{"formula": "ordered AgGa0.5Al0.5SeS", "sg": "C2", "xc": "HSE06", "calculated energy gap [eV]": 2.31}
{"formula": "Ca2GeO4", "sg": "Cmcm", "xc": "r²SCAN0", "calculated energy gap [eV]": 6.39}
{"formula": "Sc3Zn3O", "sg": "Fd-3m", "xc": "r²SCAN", "calculated energy gap [eV]": 0.00}
{"formula": "AlSi3C3N", "sg": "Pm", "xc": "SCAN", "calculated energy gap [eV]": 3.01}
{"formula": "CuInGeS4", "sg": "I-4", "xc": "r²SCAN+rVV10", "calculated energy gap [eV]": 1.58}
{"formula": "Sr3Ga2O6", "sg": "I4/mmm", "xc": "r²SCANh", "calculated energy gap [eV]": 2.66}
{"formula": "Ga2Si", "sg": "I4_1/amd", "xc": "r²SCAN", "calculated energy gap [eV]": 0.00}
{"formula": "GdScO3", "sg": "Pnma", "xc": "HSE06", "calculated energy gap [eV]": 6.18}
{"formula": "SrTi2O5", "sg": "Pmmn", "xc": "HSE06", "calculated energy gap [eV]": 4.94}
{"formula": "Nb2O2(Se2O5)(SeO3)2", "sg": "Pc", "xc": "TASK", "calculated energy gap [eV]": 3.21}
{"formula": "AgHfF6", "sg": "C2/m", "xc": "HSE06", "calculated energy gap [eV]": 2.89}
{"formula": "La2O2(SO4)", "sg": "C2/c", "xc": "HSE06", "calculated energy gap [eV]": 6.78, "lab value": "band gap 5.3 eV (monoclinic)"}